Computed values

We ran r²SCAN on zinc telluride (111) (space group F4̄3m, No. 216) (21.2 Å slab, relaxed in the 1×1 cell, cut between atomic planes 2.65 Å apart, with Zn outermost on one side and Te on the other, on the side cut with Te outermost, for the outermost Te atom) (remark: may depend on the slab's thickness) and found that its vertical shift from the bulk lattice site (positive towards the vacuum) is 0.11 Å, its magnitude of the lateral shift from the unrelaxed bulk position is 0.02 Å, its net Bader charge is -0.47 e and its d_min(Te-Zn) is 2.65 Å.